Calculated properties

Compound & System & Method & Remark & Number of conduction-band electrons per donor \\
\hline
4H-SiC:N (P63mc, [N] = 1.0×10²¹ cm⁻³, 2.08% of C sites) & neutral dopant in a periodic supercell, quasi-cubic site with 4 Si neighbors, undoped r2SCAN lattice parameters, 3m site symmetry, without SOC & TASK on r2SCAN geometries & not checked against measurements; another form is close in energy, and other methods may prefer it & 1 \\
ZnO (P63mc) with Ga on 2.08% of the Zn sites (8.8×10²⁰ cm⁻³) & periodic array of neutral dopants, at the undoped r2SCAN lattice, no spin-orbit coupling & LAK on r2SCAN geometries & not checked against measurements & 1 \\
InGaZnO4 (R3m) with Zr on 11.1% of the Zn sites (1.4×10²¹ cm⁻³) & crystal with Ga and Zn in separate layers, periodic array of neutral dopants, at the undoped r2SCAN lattice, no spin-orbit coupling & TASK on r2SCAN geometries & not checked against measurements & 2 \\
In$_2$O$_3$ (cubic, Ia-3) with a substitutional Cl content of 9.5×10²⁰/cm³ (2.08% of O lattice sites) & neutral dopants arranged periodically, fixed undoped r2SCAN cell, without spin-orbit interaction & TASK on r2SCAN geometries & not checked against measurements & 1 \\